First-principles data

With r²SCAN, we obtain for tetragonal Ga<sub>3</sub>Mn<sub>4</sub>Pt in P4/mmm a largest atomic magnetic moment of 3.67 Bohr magnetons, a spontaneous magnetization of 0.00 T, a modulus of the electron spin polarization P(E<sub>F</sub>) of 0.0 % and a magnetic energy difference ΔE = E<sub>other</sub> − E<sub>FM</sub> (lowest-energy other order) of -162 meV per magnetic atom.

Calculations on trigonal Cs<sub>4</sub>PdSn<sub>4</sub> in P3 with r²SCAN yield an E<sub>form</sub> of -0.25 eV atom⁻¹.

With r²SCAN, we obtain for BaSrHf2O6 in I-42m a theoretical band gap E<sub>g</sub> of 4.50 eV.

With r²SCAN, we obtain for K2Sr3Si8 in R-3m a magnetic moment per atom of 0.00 μB/atom.